Task: estimate the r2SCAN+SOC result for AgPdAuSn4 in P2/m (remark: doubtful: it includes the strain energy of another functional's geometry).
Answer: enthalpy of mixing ΔH_mix from the R-3m end members Pd2AuSn4 and Ag2AuSn4 9.614 meV atom⁻¹